Simulation summary

Task: estimate the r²SCAN result for C_O-Si_Ga in monoclinic gallium sesquioxide (charge -1, on the O site with 4 Ga at 1.87 to 2.07 Å and the Ga site with 4 O at 1.84 to 1.87 Å, atom: Ga with 1 C at 1.95 Å and 5 O at 1.97 to 2.24 Å, 2.0 Å from the defect).
Answer: ground-state Bader charge of Ga 1.80 e and Bader charge difference Δq of Ga (defective minus pristine crystal) -0.20 e

Task: estimate the r²SCAN (VASP) result for gallium on a scandium site at an antiphase domain boundary lying on (111) in scandium trialuminide (Al3Sc) (Pm-3m, no. 221) (one half-crystal displaced by 1/2[1-10] relative to the other).
Answer: net atomic charge of Ga from Bader analysis, site nearest the fault plane -0.7 e, minimum Ga–Al separation for the site nearest the fault plane 2.808 Å, Ga off-site displacement (site nearest the fault plane) 0.27 Å, Q_Bader(Ga), far from the fault -0.5 e, minimum Ga–Al distance far from the fault plane 2.850 Å and off-center displacement of Ga far from the fault 0.00 Å

Q: What does r²SCAN on r²SCAN+rVV10 geometries give for a surface Ga atom (bonded to 4 O, and to N of the adsorbate; 2.3 Å below the adsorbate-free surface's top heavy atom) beside intact adsorbed HNMe2 on amorphous InGaZnO4 with 6.9 OH groups/nm² (adsorption density 0.86 nm⁻²) (remark: one small patch, and a learned potential made the glass; the surface is metastable, as it has a lower form)?
A: The ground-state Bader charge of Ga is 1.91 e and the Q_Bader of Ga (final state, incl. core-hole charge) is 2.27 e.

Q: What does r²SCAN give for P on N's site next to interstitial Ga in wurtzite GaN (P63mc) (charge +3)?
A: The Bader charge of one Ga atom 3.0 Å from the defect center (higher value of the 2 types at that distance) is 1.58 e, the net Bader charge of one nitrogen atom located 3.1 Å from the centre of the defect is -1.63 e, the net Bader charge of one gallium atom located 3.3 Å from the centre of the defect is 1.50 e, the mean Bader charge on 2 Ga atoms at 3.6 Å from the defect centre is 1.59 e and the net Bader charge of one nitrogen atom located 4.5 Å from the centre of the defect is -1.59 e.

Q: What does r²SCAN give for a vacancy of As next to a vacancy of Ga in zinc-blende GaAs (F-43m) (charge 0, atom: Ga with 3 As at 2.39 to 2.40 Å, 3.0 Å from the defect)?
A: The ground-state Bader charge of Ga is 0.62 e and the Bader charge difference Δq of Ga (defective minus pristine crystal) is -0.05 e.

Q: What does r²SCAN on r²SCAN+rVV10 geometries give for a Ga atom (in CH3Ga; bonded to C, and to 3 Ru of the surface) of reacted GaMe3 (split into CH3Ga (on Ru) and 2 × CH3 (on Ru)) on (0001) face of ruthenium with 25% of its hcp hollows filled by oxygen in a 2×2 superstructure (adsorption density 0.99 nm⁻²) (remark: other products may be lower)?
A: The ground-state Bader charge of Ga is 0.80 e, the Q_Bader of Ga (final state, incl. core-hole charge) is 0.72 e and the Bader electron gain ΔN of the adsorbate in response to core ionization (overestimates the transferred charge) is 1.05.

Task: estimate the r²SCAN on r²SCAN+rVV10 geometries result for a Ga atom (bonded to H and 3 Cl) of intact adsorbed GaCl3 on Si(100)-(2×1) with two H atoms per dimer, one at each end (adsorption density 0.85 nm⁻²) (remark: at best metastable, as a reacted form is lower).
Answer: ground-state Bader charge of Ga 1.54 e, Q_Bader of Ga (final state, incl. core-hole charge) 1.78 e and Bader electron gain ΔN of the adsorbate in response to core ionization (overestimates the transferred charge) 0.26

Q: What does r²SCAN on r²SCAN+rVV10 geometries give for a Ga atom (bonded to 3 N of the surface) of reacted GaMe3 (split into Ga (on N) and 3 × CH3 (on Si)) on bare (0001) face of beta-Si3N4 (adsorption density 0.67 nm⁻²) (remark: the surface is metastable, as it has a lower form; other products may be lower)?
A: The ground-state Bader charge of Ga is 1.55 e, the Q_Bader of Ga (final state, incl. core-hole charge) is 1.80 e and the Bader electron gain ΔN of the adsorbate in response to core ionization (overestimates the transferred charge) is 0.65.

Q: What does r²SCAN on r²SCAN+rVV10 geometries give for a Ga atom (in C2H6Ga; bonded to 2 C, and to P of the surface) of reacted GaMe3 (split into C2H6Ga (on P) and CH3 (on In)) on bare, unpassivated (110) InP (adsorption density 0.68 nm⁻²) (remark: other products may be lower)?
A: The ground-state Bader charge of Ga is 1.11 e, the Q_Bader of Ga (final state, incl. core-hole charge) is 1.22 e and the Bader electron gain ΔN of the adsorbate in response to core ionization (overestimates the transferred charge) is 0.53.

Q: What does r²SCAN give for an extra Ga atom in organosilicate glass (SiCOH) with one methyl group to each Si (charge +2, mean over cells' lowest sites) (remark: the glass is a bond-switching model)?
A: The q_Bader(Ga) is 1.40 e and the net spin moment is 1 μB.

Q: What does r²SCAN give for gallium interstitial migration in nickel monosilicide (NiSi) (Pnma, no. 62) (b is the shortest and c the longest lattice vector)?
A: The Bader charge of Ga in the lowest-energy configuration is 0.39 e, the magnetic moment of the gallium atom in the minimum-energy configuration is 0.0 μB, the relaxation volume in the lowest-energy state is 20.7 Å³, the shortest Ga–Ni interatomic distance in the most stable configuration is 2.38 Å and the shortest Ga–Si interatomic distance in the most stable configuration is 2.44 Å.

Q: What does r²SCAN give for Ga_In-H_i in bixbyite diindium trioxide (charge +1, on the In site with 6 O at 2.13 to 2.23 Å, atom: Ga with 5 O at 1.89 to 2.09 Å, part of the defect)?
A: The ground-state Bader charge of Ga is 1.92 e.

Q: What does r²SCAN give for the H_i defect in zinc-blende gallium monophosphide (F-43m, no. 216) (defect charge of -1)?
A: The net Bader charge of one gallium atom located 1.7 Å from the centre of the defect is 0.88 e, the mean Bader charge on 3 Ga atoms at 2.4 Å from the defect centre is 0.83 e, the mean Bader charge on 6 P atoms at 2.8 Å from the defect centre is -0.79 e, the net Bader charge of one phosphorus atom located 4.4 Å from the centre of the defect is -0.79 e and the mean Bader charge on 4 Ga atoms at 4.5 Å from the defect centre is 0.80 e.

Task: estimate the r²SCAN+rVV10 result for one Ga atom on free-standing monolayer 1H-WS2 with a vacancy of one W and three of its S neighbours (cut from the upper face) (where it lands from above).
Answer: q_Bader(Ga) 0.45 e, Ga magnetic moment (Hirshfeld) 0.04 μB, net spin moment 1 μB and minimum Ga–W separation 3.03 Å

Q: What does r²SCAN give for an extra Ga atom in hydrogenated amorphous silicon nitride (SiN:H) with 20% H (charge +2, mean over cells' lowest sites) (remark: the glass is a bond-switching model; charge or spin leaves the guest in some cells; the guest binds to a flaw of the glass in some cells)?
A: The q_Bader(Ga) is 1.12 e and the net spin moment is 1 μB.

Task: estimate the r²SCAN result for substitutional Ga solute on the W site at a coherent (112) twin boundary in wolfram (W) (Im-3m, no. 229).
Answer: net atomic charge of Ga from Bader analysis, site nearest the fault plane -0.04 e, d_min(Ga–X) at the site nearest the fault plane, X = any neighboring atom 2.768 Å, Q_Bader(Ga), far from the fault -0.04 e, shortest interatomic distance to Ga at a site far from the fault 2.771 Å and ΔV_rel at a site remote from the fault plane -1.3 Å³

Task: estimate the r²SCAN result for the Hf_Ga defect in CuAu-type InGaAs2 (In and Ga in alternate (001) planes (the real alloy is mostly random), charge +1, atom: Ga with 4 As at 2.46 to 2.50 Å, 4.2 Å from the defect).
Answer: ground-state Bader charge of Ga 0.69 e and Bader charge difference Δq of Ga (defective minus pristine crystal) 0.01 e

Task: estimate the r²SCAN result for gallium diffusing by the vacancy mechanism in nickel monoaluminide (NiAl) (Pm-3m, no. 221) (substitutional on the Ni site, paired with V_Ni).
Answer: Bader charge of Ga in the lowest-energy configuration -1.21 e, magnetic moment of the gallium atom in the minimum-energy configuration 0.0 μB, relaxation volume in the lowest-energy state 3.3 Å³, shortest Ga–Al interatomic distance in the most stable configuration 2.56 Å and shortest Ga–Ni interatomic distance in the most stable configuration 2.78 Å

Q: What does r²SCAN on r²SCAN+rVV10 geometries give for a Ga atom (in C6H19GaHfN3O2; bonded to 2 O, and to 2 O of the surface) of the adsorbed product of the step Ga-O-H* + Hf(NMe2)4 → Ga-O-Hf(NMe2)3* + HNMe2 (earlier: GaMe3 binds at O-H and loses Me as CH4, then H2O replaces the grafted group's Me with OH, releasing CH4 (twice)) on silanol-terminated SiO2 (α-cristobalite, (101) face) with 4.9 single ≡Si–OH sites per nm² (adsorption density 0.61 nm⁻²) (remark: the product may have lower forms)?
A: The ground-state Bader charge of Ga is 1.95 e, the Q_Bader of Ga (final state, incl. core-hole charge) is 2.37 e and the Bader electron gain ΔN of the adsorbate in response to core ionization (overestimates the transferred charge) is 0.26.

Task: estimate the r²SCAN result for an extra Ga atom in amorphous Ti42C17N41 (relaxed from the largest voids, mean over sites) (remark: a learned potential made the glass).
Answer: net atomic charge of Ga at its resting site from Bader analysis 0.79 e, volume enclosed by the zero-flux surfaces around Ga at its equilibrium site 14.0 Å³, on-site magnetic moment of gallium in its relaxed configuration 0.0 μB and shortest Ga–X distance (X = any atom), relaxed geometry 2.01 Å